According to r2SCAN+SOC, the (10-10) surface of Ru3Sc3BP2 (P-62m) (11.3 Å thick film) has a density of states within about 0.2 eV of the Fermi energy of 0.431 states/eV per atom. According to MS-B86bl, the (001) surface of TaW3Mo8 (Immm) (9.4 Å film) has a density of states within about 0.2 eV of the Fermi energy of 0.952 states/eV per atom.